Calculated properties

PtWCr2 (space group Ama2, no. 40); r2SCAN (remark: doubtful: it includes the strain energy of another functional's geometry); energy of mixing from Cr3Pt and W3Pt in the Pm-3n structure: -54.13 meV/atom